Simulation summary

aqueous cleavage of the Si-O bond of Si(OH)2F-OH by F⁻ with NH4⁺, explicit solvation by 3 extra waters, 1 molar etchant in preassociated form, associative channel; ωB97M-V/SMD//B3LYP-D4 (remark: this method missed its lab check; a structure keeps a stray imaginary mode); Gibbs energy of the second intermediate relative to the separated reactants (adduct, 25 °C): 40.4 kJ/mol